DFT results

crystal	system	functional	remark	Ru–F bond length of the newly formed bond in the product [Å]	O–Al bond length of the newly formed bond in the product [Å]
amorphous Al<sub>2</sub>O<sub>3</sub> surface with 7.2 F atoms per nm²	reaction F* + RuO4 → RuO4F* (bound by one of its O in the place of that F), simulation cell cross-section 1.11 nm²	r2SCAN+rVV10	one patch of a glass that a learned potential made; the slab has a lower form	2.33	1.84